Computed values

At the r2SCAN-D4//ωB97X-D3(BJ) level, the post-reaction complex for the gas-phase silyl transfer Rh(CH$_{2}$CHCH$_{2}$)(CO)$_{2}$ + SiH$_{4}$ → Rh(SiH$_{3}$)(CO)$_{2}$ + CH$_{3}$CHCH$_{2}$ (in the singlet electronic state) (remark: not checked against measurements) shows a ΔH_298 with respect to the isolated reactants of -45.6 kJ/mol.
At the DD-r2SCAN level, S on Si's site next to interstitial N in diamond cubic Si in Fd-3m (net spin 0 μB at charge +1 and 1 μB at charge 0) (remark: depends on the cell's size; from an extrapolated curve; such barriers missed their lab check, and real ones can be far lower) shows a classical e⁻ capture barrier (CCD curve crossing, q$_{initial}$ = +1) of 0.06 eV.
According to BEEF-vdW on rescaled rev-vdW-DF2 geometries, Al-terminated θ-CuAl$_{2}$(001) with one Cu atom 1.0 Å below the surface replaced by N (N shifts off the site during geometry optimization) (remark: the same calculation in rev-vdW-DF2 missed its lab check on pure metals; metastable, as a structure with a displaced host atom lies lower) has a substitution energy of N for Cu (N referenced to gas-phase NH$_{3}$ minus 3/2 H$_{2}$, Cu to solid Cu) of 0.20 eV.
According to LAK on r2SCAN geometries, InGaZnO4 (R3m) with Sb on 25% of the Ga sites (3.1×10²¹ cm⁻³) (crystal with Ga and Zn in separate layers, periodic array of neutral dopants, at the undoped r2SCAN lattice, no spin-orbit coupling) (remark: not checked against measurements) has an E$_{V}$(doped) − E$_{V}$(undoped) with the host cores aligned of 0.016 eV, a VBM spectral weight of 86 % and a VBM weight on Sb of 0.3 %.
According to r2SCAN+rVV10, AlMe2Cl adsorbed on β-Si3N4(0001) with 6.0 Cl and 6.0 NH per nm² (coverage 0.67 per nm², reacted: split into AlCH3Cl2 (with Cl from the surface, unbound) and CH3 (on Si), 1 Al-C bond opened) (remark: not checked against measurements; counts from the monomer, though the vapour can be largely dimers; other products may be lower) has a reactive adsorption energy relative to the gas-phase molecule (negative = exothermic) of -1.16 eV.
According to r2SCAN, Bi$_{\mathrm{Ga}}$ in α-gallium mononitride has a Q$_{Bader}$(Bi), q = +2 of 1.94 e, a Q$_{Bader}$(Bi), q = +1 of 1.68 e and a Q$_{Bader}$(Bi), q = 0 of 1.50 e.
According to optB88-vdW//r2SCAN+rVV10, the reaction O-H* + AlMe2(OiPr) → O-AlMe(OiPr)* + CH4 (AlMe2(OiPr) = isopropoxodimethylaluminium) at a full inhibitor layer of acetic acid (bound by AcOH + OH* → C2H3O2* + H2O; 5.4 per nm²), less one molecule per cell, on amorphous Al2O3 with 7.2 OH per nm² (1.11 nm² cell) (remark: not checked against measurements; one patch of a glass that a learned potential made; the reference layer relaxed to a lower form; the slab has a lower form) has an energy of the transition state with respect to the separated reactants of -0.19 eV, an E$_{TS}$ − E$_{IS}$, with the adsorbed state as initial state (IS) of 1.50 eV, a ΔE$_{TS}$ = E$_{TS}$(with inhibitor) − E$_{TS}$(without inhibitor), best site on each surface of 1.63 eV, a reaction energy to the adsorbed products, relative to the separated reactants of -0.91 eV and an energy of the separated products relative to the separated reactants of -1.15 eV.
According to r2SCAN with HSE06 band edges, C$_{\mathrm{Zn}}$ in B4 zinc monoxide (remark: a further charge may be stable) has a highest stable charge state of 2 e and a lowest stable charge state q of 0.00 e.
At the transition-state theory on PBEsol with r2SCAN+rVV10's prefactor level, an isolated Mo adatom on Cu(100) with 25% Ag in the top layer (remark: not checked against measurements; the adatom is metastable, as it's lower once it enters or rearranges the surface; the added element's arrangement is assumed; the prefactor is assumed, and may be tenfold off) shows an exchange rate per path with a surface atom at 25 °C of 120000 s⁻¹, an exchange rate per path with a surface atom at 100 °C of 3.8e+06 s⁻¹, an exchange rate per path with a surface atom at 250 °C of 1.9e+08 s⁻¹ and an exchange rate per path with a surface atom at 400 °C of 1.7e+09 s⁻¹.
At the ωB97M-V//ωB97X-D3(BJ) level, the pre-reactive complex for gas-phase ligand exchange between Zn(C$_{2}$H$_{5}$)$_{2}$ and Al(CH$_{3}$)$_{3}$ to form Zn(C$_{2}$H$_{5}$)(CH$_{3}$) and Al(C$_{2}$H$_{5}$)(CH$_{3}$)$_{2}$ (in the singlet electronic state) (remark: not checked against measurements) shows a ΔH_298 with respect to the isolated reactants of -39.7 kJ/mol.
According to optB88-vdW//rev-vdW-DF2, the cleavage of adsorbed NH$_{2}$ into adsorbed NH and one H adatom on the Si-terminated (021) face of TiSi$_{2}$ in the C49 structure (lattice constants ordered a < c < b) (remark: not checked against measurements) has a reaction energy relative to isolated adsorbed species, without coadsorbate interactions of 0.06 eV.
According to a collision-limit estimate on PBE0-D3(BJ) with Lindemann falloff, the gas-phase reaction CH3CHCHC(CH3)O → CH3CHCHCO + CH3 (remark: not checked against measurements) has a lg(k$_{upper}$ / s⁻¹) at 300 °C, 100 Pa of N$_{2}$ of -11.6.